Computed values

HSE06+D3 predicts that C15 Zn$_2$Zr has a spin moment per Zr atom of 0.67 μ_B.